DFT results

orthorhombic ordered Sn0.5Si0.5O2 [Pmn21]
functional: rev-vdW-DF2
remark: doubtful: it includes the strain energy of another functional's geometry
E_form: -2.23 eV per atom

trigonal Al6Cu2Ru [P-3m1], Pd_Ru defect, 1 out of 4
functional: DFT-PBE
lattice constant a: 4.085 Å
lattice parameter c: 10.29 Å
average bond length at the dopant site (8 nearest neighbors): 2.588 Å
per-atom volume change ΔV/V0: 0.170 %

TiAu2 [I4/mmm], (100) surface, 3.4 Å film
functional: DFT-PBEsol
surface energy γ: 1.93 J m⁻²

monoclinic ordered Sn0.25Ge1.75C [Cm], P_Ge defect (site 1 of 7), 1 out of 21
functional: GFN1-xTB (tight binding)
DOS within ~0.4 eV of EF: 0.176 states/eV per atom

AlS, Ge_Al defect in a sheet, 1 out of 18
functional: DFT-r2SCAN
E_vac − EF: 3.95 eV

LuScPt2Bi2 [R3m], Zn substituting for Pt (next to 4 Bi, 3 Lu and 1 Sc), 1 in 8
functional: DFT-PBE
remark: doubtful
DOS within ~0.4 eV of EF: 0.304 states/eV per atom

rammelsbergite (NiAs2) [Pnnm], (100) facet, 9.5 Å thick layer
functional: MACE-MPA-0 (machine-learned potential)
surface energy γ: 1.18 J m⁻²

α-TiCl3 [R-3], sheet, 1 layer
functional: DFT-HSE06
remark: doubtful: this k-mesh is coarse for a metal
electron affinity χ: 4.33 eV

TaC, slab model of the (110) surface, ~10 Å thick, outermost Ta replaced by Zr
functional: PW91
E_vac − EF: 2.96 eV

rhombohedral ordered Mg0.75Cd0.25S [R3m], S_i^0 defect, biaxial ε∥ = -1.5% on (111), 32 atoms/cell
functional: HSE06@PBE
theoretical maximum gap around the Fermi energy: 3.251 eV
theoretical energy separation between the highest filled and lowest empty states: 3.251 eV

monoclinic BiSb3S3Te3 [Cm]
functional: DFT (LDA)
theoretical VBM–CBM gap: 0.49 eV

hexagonal MoNbS2Se2 [P-6m2], S_Se^0 defect, 24-atom supercell
functional: r2SCAN+D3(BJ)
remark: doubtful: the cells may differ in a second way, such as a distortion that only some of them made, so their differences needn't come from the stated change
DOS within ~0.4 eV of EF: 0.421 states/eV per atom

Au2Ag [Immm]
functional: DFT-PBEsol
lattice constant a: 2.872 Å
unit-cell parameter b: 4.088 Å
lattice parameter c: 8.606 Å

tetragonal Pd4S [P-421c], (100) facet, 5.1 Å thick layer
functional: DFT (LDA)
average nearest-neighbor distance: 2.259 Å
slab thickness d between the centres of the outermost atoms: 4.234 Å
minimum nearest-neighbour distance: 2.247 Å

GaAl3B2N6 [Cm], neutral B vacancy (site 2 of 2), 36-atom cell, from the pure elements
functional: PET-OMat-S+D3(BJ) (machine-learned potential)
ΔEf: 7.14 eV

BiSbSeTe2, neutral Te vacancy (next to 2 Bi and 1 Sb) in a sheet, 20-atom cell
functional: DFT-HSE06
remark: doubtful
electron affinity χ: 4.29 eV

rock-salt LaSe [Fm-3m], (001) surface, 9.2 Å film
functional: DFT-PBEsol
E_vac − EF: 2.43 eV

CaMg2S3O12 [P63/m]
functional: DFT-PBE
directionally averaged hole effective mass (harmonic mean): 5.397 mₑ

monoclinic ZrGe2Si3N8 [C2/m]
functional: DFT (LDA)
average volume per atom: 9.7 Å³ per atom

AlGaSb2 [P-4m2]
functional: DFT-PBEsol
highest Gamma-point phonon wavenumber of the calculated cell: 325.8 1/cm
enthalpy of mixing ΔH_mix from the F-43m end members GaSb and AlSb: 4.151 meV/atom

hexagonal GaTi2As3 [P-6m2], Be_Ga defect, 1 out of 4
functional: MACE-MPA-0 (machine-learned potential)
energy of substitution: 0.26 eV

orthorhombic ordered Zr0.25Ti0.75O2 [Cmmm], (100) facet, 9.7 Å thick layer
functional: rigid-ion Morse (force field)
surface energy γ: 1.82 J m⁻²

Al6P2AsSb3 [Pmm2], Ru substituting for Al (site 5 of 6), 1 in 24
functional: r2SCAN+D3(BJ)
maximum local spin moment: 0.612 μ_B

orthorhombic AlGa2Sb3 [Imm2], (010) facet, 19.5 Å thick layer
functional: PET-OMat-S (machine-learned potential)
surface energy γ: 0.44 J m⁻²

monoclinic ordered Cd0.75Hg0.25Te0.5S0.5 [Cm]
functional: LAK
remark: doubtful: it includes the strain energy of another functional's geometry
E_form: -0.51 eV per atom

rhombohedral NbLi2AsO6 [R3], Mo_Nb defect, 1 out of 4
functional: DFT-PBEsol
remark: doubtful
total spin magnetic moment of the cell: 0.998 μ_B
maximum local spin moment: 0.607 μ_B

orthorhombic BiGaFeMn [Pmn21], (100) facet, 4.1 Å thick layer
functional: DFT-PBE
net spin moment: 1.40 μB/atom

monoclinic Ga5InP3As3 [Pm]
functional: HSE06@PBE
theoretical VBM–CBM gap: 1.63 eV

tetragonal ordered PbTe0.5S0.5 [P4/mmm]
functional: DFT-r2SCAN
average volume per atom: 31.1 Å³ per atom

BaSrNb2O6 [P4/mmm]
functional: DFT (LDA)
DOS within ~0.4 eV of EF: 0.230 states/eV per atom
enthalpy of mixing ΔH_mix from the P4/mbm end members SrNbO3 and BaNbO3: 3.101 meV/atom

cubic AlNiMnSi [F-43m]
functional: DFT-PBE
DOS within ~0.4 eV of EF: 0.543 states/eV per atom
spin polarisation in the vicinity of the Fermi level: 18.83 %
maximum local spin moment: 0.263 μ_B

cubic CsO4Cl, (001) facet, 4.0 Å thick layer
functional: DFT-PBE
electron affinity χ: 1.51 eV